When tetragonal Ga₂AlAs₃ (I4̄m2, No. 119) is calculated with SevenNet-l3i5 (machine-learned potential), the K0 is 62 GPa.

We ran revTPSS on rhombohedral HgNO₃ (R3m, No. 160) (remark: doubtful: it includes the strain energy of another functional's geometry) and found that its formation energy from the elements is -0.05 eV/atom.